Ag2SnSSe2 (space group Cm), Mg substituting for Ag, 1 in 12 by HSE06 (remark: doubtful: it includes the strain energy of another functional's geometry) => substitution energy -1.32 eV
ScZnIn2 (space group #123), neutral In vacancy, 32-atom host supercell by r2SCAN => density of states within about 0.4 eV of the Fermi energy 0.434 states/eV per atom
ScCuOS (space group #129), (100) surface, t_film = 14.4 Å by r2SCAN (remark: doubtful: the cells may differ in a second way, such as a distortion that only some of them made, so their differences needn't come from the stated change) => electron affinity 2.34 eV
NbCu2 (space group #191), substitutional Mo impurity at the Nb site, substituted fraction x = 1/12 by rMS-RPBEl => density of states within about 0.4 eV of the Fermi energy 0.373 states/eV per atom